| Crystal | System | Functional | Remark | Result |
|---|---|---|---|---|
| H_ad on the Al-terminated RuAl(100) slab already bearing 1.9 PF<sub>3</sub> adsorbates per nm² | lateral cell area: 1.07 nm² | optB88-vdW//rev-vdW-DF2 | the same calculation in rev-vdW-DF2 missed its lab check on clean surfaces | energy of formation from H<sub>2</sub>(g) -0.25 eV; adsorption energy difference from the bare surface (positive if weaker) 0.00 eV |
| La substituting for Si close to the interface of SiO<sub>2</sub> with the polar 4H-SiC surfaces | 0.9 Å into the 4H-SiC from interface 2, the C face, (000-1), of 4H-SiC against SiO2, at a site bonded to 4 C, Fermi level at the VBM of 4H-SiC, against double hcp La and Si | HSE06 | one site in one model; includes a wider rearrangement of the stack; not converged with the cell's size; its depth differs with its charge; a hybrid's energy for a metal is a doubtful reference; not checked against measurements | defect formation energy in charge state -3 11.40 eV |
| adsorbed SiHF on Ir(100) | - | rev-vdW-DF2 | this method missed its lab check | formation energy w.r.t. HF(g) + SiH<sub>4</sub>(g) + H<sub>2</sub>(g) -3.18 eV |
| H interstitial near the interfaces of a HfO<sub>2</sub>/SiO<sub>2</sub>/Si(110) gate stack | 1.8 Å into the amorphous SiO2 from interface 1, the upper (110) face of Si against SiO2, bonded to 1 O at charge +1, bonded to 1 Hf + 1 Si at charge -1, Fermi level at the VBM of Si, against H2 molecules | HISS | one site in one model; its depth differs with its charge; not checked against measurements | defect formation energy in charge state -1 1.83 eV |
| NH<sub>2</sub>NH on the COD-covered Ru(0001) surface (1.3 COD nm⁻²) | 1.59 nm² cell, cod: 1,5-cyclooctadiene | r2SCAN+rVV10//rev-vdW-DF2 | the same calculation in rev-vdW-DF2 missed its lab check on clean surfaces | formation energy relative to NH<sub>3</sub>(g) and H<sub>2</sub>(g) 0.42 eV |
| SiH<sub>2</sub>CH<sub>3</sub>/Si-terminated Mo<sub>3</sub>Si(110) with an C precoverage of 11.1 nm⁻² | lateral cell area: 1.35 nm² | rev-vdW-DF2 | this method missed its lab check on clean surfaces; the surface itself rearranges; the layer rearranges into a lower form than its reference; may include a further rebuilding of the surface | formation energy w.r.t. CH<sub>4</sub>(g) + SiH<sub>4</sub>(g) + H<sub>2</sub>(g) -0.46 eV; adsorption energy difference from the bare surface (positive if weaker) 0.61 eV |
| CH<sub>3</sub>CHOH adsorbed on Rh(111) already carrying 9.9 F adatoms per square nanometre | lateral cell area: 1.01 nm² | optB88-vdW//rev-vdW-DF2 | the same calculation in rev-vdW-DF2 missed its lab check on clean surfaces; includes a transfer of charge that depends on the cell, and is probably overstated | formation energy w.r.t. CH<sub>4</sub>(g) + H<sub>2</sub>O(g) + H<sub>2</sub>(g) -0.10 eV |
| iPr-amd adsorbed on Al/Cu-terminated η2-CuAl(001) (axes b < c < a) | iPr-amd: N,N'-diisopropylacetamidinate | r2SCAN+rVV10//rev-vdW-DF2 | the same calculation in rev-vdW-DF2 missed its lab check | formation energy w.r.t. CH<sub>4</sub>(g) + NH<sub>3</sub>(g) + H<sub>2</sub>(g) 5.31 eV |